First-principles data

Compound & Space group & Case & Theory & Remark & Result \\
\hline
Mg3WN4 & Pmn21 & W vacancy & HSE06 & further charges may be stable & transition level above valence band (-1/-2) 3.80 eV; transition level below conduction band (-1/-2) 1.03 eV; transition level above valence band (-2/-5) 4.57 eV; transition level below conduction band (-2/-5) 0.26 eV \\
Au2F8Zn & P21/c & Cl(F) center, site 4e at 0.44 0.7 0.28 & HSE06 & - & transition level above valence band (+1/0) 0.67 eV; transition level below conduction band (+1/0) 3.25 eV \\
O8SiZr3 & I-42m & N(O) center, site 8i at 0.2 0.2 0.42 & HSE06 & - & transition level above valence band (+3/+2) 1.50 eV; transition level below conduction band (+3/+2) 4.15 eV \\
C3In2N6 & R-3c & In(i) center & DD-RSH-CAM & - & transition level above valence band (+3/+1) 2.44 eV; transition level below conduction band (+3/+1) 2.25 eV \\